Zn2SnO4 (P4122) with 3.12% of the Zn atoms replaced by W (7.7×10²⁰ cm⁻³), ordered neutral dopant array, site with 6 oxygen neighbours, undoped r2SCAN cell, site symmetry 2; DFT-r2SCAN (remark: not checked against measurements); mean nearest-neighbor distance of W 2.121 Å; shortest nearest-neighbor distance of W 2.097 Å; longest nearest-neighbor distance of W 2.143 Å; displacement of W from the lattice site 0.07 Å; magnetic moment per dopant 3 μB; mean nearest-neighbor distance of the replaced atom in the undoped host 2.123 Å